Pt$_{2}$Ni$_{3}$Cu, (001)-oriented film, t$_{film}$ ≈ 12 Å, surface ∥ parent {101}_tet, Ir replacing the outermost Ni; LDA; avg. NN distance r$_{NN}$: 2.502 Å; separation of the outermost nuclei along the surface normal: 11.33 Å; distance from a substituted site to the nearest host atom in the film: 2.553 Å
IrCoGeSi, (100)-oriented film, approximately 14 Å thick, indexed in the ordered unit cell, with Pd on the outermost Ge sites; PBE; avg. NN distance r$_{NN}$: 2.370 Å; separation of the outermost nuclei along the surface normal: 12.99 Å; distance from a substituted site to the nearest host atom in the film: 2.536 Å